MoTiSiC3 in P3m1 by PET-OMat-S (machine-learned potential) -> cell volume per atom 12.2 A^3/atom
Li2CuPS4 in I-42m by PBEsol+D3(BJ) -> calculated E_gap 1.67 eV
monoclinic Bi2Ag8Sb in C2/m, using the Ag8Sn2Sb cell parameters by PBEsol -> density of electronic states g(E) within roughly 0.4 eV on either side of the Fermi level 0.294 states/eV per atom
IrAlO4 in Pmmn by r²SCAN -> E_f -1.89 eV/atom
rhombohedral CaS2C2O6F6 in R-3 by r²SCAN+D3(BJ) (remark: doubtful: it includes the strain energy of another functional's geometry) -> E_f -1.85 eV/atom
hexagonal MnMg6As2 in P-62m, uniaxial strain ∥ [0001]: +1.5% by PBEsol -> cell volume per atom 19.8 A^3/atom
monoclinic C8H6Te2 in P2_1/c by TM (remark: doubtful) -> reciprocal of the direction-averaged inverse hole effective mass 1.421 m₀
tetragonal Al2SrS4 in I422 by r²SCAN -> calculated E_gap 4.34 eV
monoclinic C5Cl3MnO5Sn in P2_1/c, -2% isotropic strain within the (001) plane by LDA -> electron band mass 1.58 m₀
Ge2SnSiO8 in Pmmm by LDA -> reciprocal of the direction-averaged inverse hole effective mass 1.417 m₀
cubic CuCo4Ta in F-43m, +3% isotropic strain within the (001) plane by BEEF-vdW (remark: doubtful) -> net magnetization 0.54 μB/atom
monoclinic Bi4CaSrBa2Na4 in C2/m by HSE06 -> calculated E_gap 0.51 eV
rhombohedral FeLa2LiO6 in R-3, uniaxial strain ∥ [0001]: -0.75% by mBJ (remark: not the ground state) -> largest atomic spin magnetic moment 2.402 Bohr magnetons
cubic CuCoRhW in F-43m, using the NbRhCoCu cell parameters by r²SCAN -> C12 222.1 GPa, C44 110.8 GPa, largest atomic spin magnetic moment 1.391 Bohr magnetons, νH 0.413
C10H10Cl4N2Pt in C2/m, at 6 GPa by rVV10 -> calculated E_gap 0.90 eV
body-centered cubic Nb by LAK -> calculated E_gap 0.00 eV [measured: band gap 0 eV (a metal, no gap)]